Calculated properties

InGaZnO4 in the amorphous state, Zn atom (bonded to 4 O; 3.99 Å from the defect) at an O vacancy (charge 0; the missing O was bonded to 1 In, 1 Ga and 2 Zn; nearest metals Ga at 1.5 Å, Zn at 1.7 Å, In at 2.3 Å, Zn at 2.6 Å and Zn at 3.3 Å) by HSE06 on r2SCAN geometries (remark: such values missed their lab check; a learned potential made the glass) → ⁶⁷Zn quadrupolar coupling constant C_Q 18.0 MHz